Calculated properties

Crystal; System; Theory; Remark; Result
H interstitial (H_i) near the interface, nitrided SiO2 on 4H-SiC polar faces; interface 1: nitrided SiO2/4H-SiC(0001), Si face, depth into amorphous SiO2: 3.5 Å, bonded neighbors: 1 O (charge +1), 1 Si (charge -1); TASK; "one site in one model; a metastable level in HSE06; its depth differs with its charge; the same calculation in HSE06 missed its lab check"; (+1/0) charge transition level above the VBM of 4H-SiC 2.38 eV
Si2N2O; PKA on the O sublattice, sinoite structure, c < b < a, PKA bonded to 2 Si, 200-atom supercell, 0 K, recoil along [0.34 -0.12 -1], 70° from the direction to a bonded neighbor, impact parameter 0.9 Å with the N atom 3.4 Å ahead, single trajectory, PKA energy 10.9 eV; r²SCAN molecular dynamics; -; "potential energy relative to the perfect crystal at 29.07 fs 9.00 eV; potential energy relative to the perfect crystal at 41.29 fs 9.48 eV; potential energy relative to the perfect crystal at 62.34 fs 9.34 eV; potential energy relative to the perfect crystal at 93.92 fs 8.80 eV; potential energy relative to the perfect crystal at 139.53 fs 8.85 eV; potential energy relative to the perfect crystal at 209.71 fs 8.60 eV"
aqueous Ge–Si cleavage reaction between OH⁻ and Ge(OSiH3)3-SiH3 (a molecular model of SiGe with a native oxide overlayer); 1 M etchant, 3 more waters treated explicitly, associative channel; ωB97M-V/C-PCM//B3LYP-D4; "this method missed its lab check; ωB97M-V's barriers for Ge and SiGe are far above those from measured etch rates"; "ΔG‡ at 25 °C (maximum rise in G from the reactants or any prior minimum) 101.6 kJ/mol; log₁₀(k_TST/s⁻¹) per bond (25 °C, [etchant] = 1 M) -5.0"
gaseous HN3; name: hydrazoic acid; PBE0-D3(BJ)//ωB97X-D3(BJ); "this method's mean absolute error is over its lab check's limit; the ion is at best metastable"; adiabatic electron affinity (EA_a) -0.08 eV